{"compound": "ordered Cd0.4Zn0.6Te", "space_group": "R3m", "method": "Stillinger-Weber (force field)", "B0 [GPa]": 49}
{"compound": "Ga3Te4", "space_group": "Fd-3m", "method": "DFT-PBEsol", "remark": "without LO-TO splitting", "top zone-centre optical mode [1/cm]": 182}